Simulation summary

hexagonal zinc oxide in P63mc, #186, wurtzite phase, under pure shear stress on the (11-20) plane in the [0001] direction
functional: r²SCAN
remark: past the first instability in r2SCAN
bond distance r_Zn–O (bond with the largest elongation, shear strain 28%): 2.002 Å
bond distance r_Zn–O (bond with the largest elongation, shear strain 29.4%): 2.006 Å
bond distance r_Zn–O (bond with the largest elongation, shear strain 31.5%): 2.012 Å
bond distance r_Zn–O (bond with the largest elongation, shear strain 35%): 2.027 Å